| Compound | Symmetry | Functional | Result |
|---|---|---|---|
| CsSrPuCl6 | P-31c | r2SCAN+rVV10 | magnetisation 0.17 T |
| Li3La2CeS6 | C2/m | r²SCAN | mean electron mass 0.70 electron masses |
| HgCo2Cl6 | C2/c | r2SCAN+U+rVV10 | mean Bader charge (Hg) 0.94 e; mean Bader charge (Co) 1.23 e; mean Bader charge (Cl) -0.57 e |
| La3ScAl2O9 | P-3m1 | HSE06 | calculated least direct gap 4.78 eV; calculated band gap with spin-orbit coupling 4.58 eV |
| K5BiO5 | C2/c | r²SCAN | hole mass (at 10° from [10−1]) 8.7 m_e |
| HfAu4Zn | C2/m | r²SCAN | elastic constant (C44) 62.4 GPa; elastic constant (C55) 41.7 GPa; elastic constant (C66) 67.0 GPa; elastic constant (C15) -2.1 GPa; elastic constant (C25) -9.0 GPa; elastic constant (C35) 19.2 GPa |
| SrCu(SeO3)2 | C2/c | r²SCAN | field gradient Vzz (Sr) 2.42 ×10²¹ V/m²; field gradient's asymmetry (Sr) 0.38; quadrupole coupling size (Sr) 17.9 MHz; highest NQR line (Sr) 2.94 MHz; field gradient Vzz (Cu) -5.99 ×10²¹ V/m²; field gradient's asymmetry (Cu) 0.21 |
| In2GeTe4 | I-42m | r2SCAN+rVV10 | mean Bader charge (In) 0.81 e; mean Bader charge (Ge) 0.42 e; mean Bader charge (Te) -0.51 e |
| Cs2SiH5F | I4mm | r²SCAN | field gradient Vzz (F) 8.96 ×10²¹ V/m²; field gradient's asymmetry (F) 0.00 |
| CsAsS2 | C2/c | r2SCAN+rVV10 | electron mass (along b) 0.60 m_e; electron mass (at 3° from a) 0.64 m_e; electron mass (at 3° from the normal to the ab plane) 6.7 m_e |
| C12H2AgBr2N4 | P-1 | r2SCAN+rVV10 | hole mass (at 10° from the normal to the ab plane) 1.2 m_e; hole mass (at 11° from the normal to the ac plane) 2.2 m_e; hole mass (at 6° from a) 6.5 m_e |
| Y3CoAu | C2/m | r²SCAN | resistivity times mean free path along worst axis 30.4 ×10⁻¹⁶ Ω m² |
| calcioaravaipaite (Ca2PbAlF9) | - | r2SCAN+rVV10 shifted to the HSE06 gap | refractive index at long wavelengths 1.56; electronic permittivity 2.43; refractive index at 589 nm 1.57; birefringence at long wavelengths 0.018; birefringence at 589 nm 0.018; Abbe number 65 |
| GaAl | P-1 | r²SCAN | plasma frequency 11.65 eV; rms Fermi velocity 15.4 ×10⁵ m/s; resistivity times mean free path 5.83 ×10⁻¹⁶ Ω m²; lowest plasma frequency 11.13 eV; highest plasma frequency 12.15 eV; resistivity times mean free path along best axis 5.42 ×10⁻¹⁶ Ω m² |
| InTe2 | C2/m | r2SCAN+rVV10 | reflectance (450 nm) 44 %; reflectance (550 nm) 44 %; reflectance (633 nm) 42 %; reflectance (650 nm) 43 % |
| Li5Mn3Fe2O10 | P-1 | HSE06 | calculated band gap 2.92 eV |
| Ba2Ca4Bi3F2 | I4/mmm | r2SCAN+rVV10 | site moments (Ba) 0.10 μB |
| Zr5Rh | P4/mmm | r²SCAN | interband ε2 (0.5 eV) 111; interband ε2 (0.75 eV) 78; interband ε2 (1 eV) 43; interband ε2 (1.25 eV) 29; interband ε2 (1.5 eV) 24; interband ε2 (2 eV) 22 |
| Cr2PaTiO8 | I-4m2 | r2SCAN+U | nearest neighbours (Cr–O) 1.76 Å; nearest neighbours (Ti–O) 2.07 Å; nearest neighbours (Pa–O) 2.16 Å |
| CrBe12 | I4/mmm | r²SCAN | bulk modulus 120 GPa |
| Si2O3Cl2 | R-3 | r2SCAN+rVV10 | hole mass (in the ab plane) 7.0 m_e; hole mass (along c) 7.6 m_e |
| MgPd2Al | P4/mmm | r²SCAN | interband ε2 (0.5 eV) 43; interband ε2 (0.75 eV) 19; interband ε2 (1 eV) 9.2; interband ε2 (1.25 eV) 5.1; interband ε2 (1.5 eV) 3.1; interband ε2 (2 eV) 3.0 |
| NiCr(PO4)2 | P21/m | r2SCAN+U | bulk modulus 57 GPa |
| PaPdP2 | I4/mmm | r²SCAN | permittivity at 633 nm (ε1) 4.0; permittivity at 633 nm (ε2) 26 |
| La2Cd2AsPO2 | P4mm | HSE06 | calculated least direct gap 1.97 eV; calculated band gap with spin-orbit coupling 1.90 eV |
| CsNpTe2 | P63/mmc | r2SCAN+rVV10 | sizes of spin moments (with spin-orbit coupling, Np) 3.72 μB; net spin moment (with spin-orbit coupling) 3.88 μB per formula unit |
| CoNi2Pt8 | C2/m | r²SCAN | states at the Fermi level per eV per atom of its element (Co 3d) 0.80; states at the Fermi level per eV per atom of its element (Ni 3d) 1.11; states at the Fermi level per eV per atom of its element (Pt 5d) 0.80 |
| Sc2InAl | Cmmm | r²SCAN | energy of formation -0.49 eV per atom |
| La2RhIn6Sn2 | P4/mmm | r²SCAN | electrons per atom (filled shells, In 5s) 1.2; band centre from the Fermi level (filled shells, In 5s) -5.47 eV; electrons per atom (filled shells, In 5p) 1.8; band centre from the Fermi level (filled shells, In 5p) -3.09 eV; electrons per atom (filled shells, Sn 5s) 1.4; band centre from the Fermi level (filled shells, Sn 5s) -7.14 eV |
| RbSrUBr6 | P-31c | r2SCAN+U | sizes of spin moments (with spin-orbit coupling, U) 2.68 μB; net spin moment (with spin-orbit coupling) 2.90 μB per formula unit |
| Y3MgN | Pmmm | r²SCAN | elastic constant (C44) 48.2 GPa; elastic constant (C55) 14.1 GPa; elastic constant (C66) 58.2 GPa |
| Ag5BiSe4 | C2/m | r²SCAN | field gradient Vzz (Bi) 6.35 ×10²¹ V/m²; field gradient's asymmetry (Bi) 0.92; quadrupole coupling size (Bi) 64.8 MHz; highest NQR line (Bi) 10.0 MHz |